LDA on r²SCAN+rVV10 geometries run on shorted metal-ferroelectric-metal structure of Pca2_1 Hf₀.₅Zr₀.₅O₂(111) with Ru(0001) as top and bottom electrodes, ordered alloy, 6 cation layers thick, Ru (hcp) strained to the film's in-plane lattice, single up-polarized domain, abrupt interfaces, polarization zero at cubic fluorite, top interface enriched by 1/2 F per topmost cation (remark: not checked against measurements; includes any change in the interface's reconstruction) finished: energy change from the stoichiometric interface (relative to F2 at 0 K, uncorrected) = -3.91 eV per F added